formula & system & theory & Si-P Wiberg bond order (bond to the leaving group) & intrinsic atomic orbital charge on the central Si [e] & intrinsic atomic orbital charge on the leaving P [e] \\
\hline
fourth transition state in the aqueous cleavage of the Si-P bond of SiF3-PH2 (a cluster model of phosphorus-doped silicon) by HF2⁻ & 3 further explicit waters, etchant at 1 mol/L, associative path; at this point: Si-P breaks & ωB97M-V/SMD//B3LYP-D4 & 0.06 & 2.08 & 0.05 \\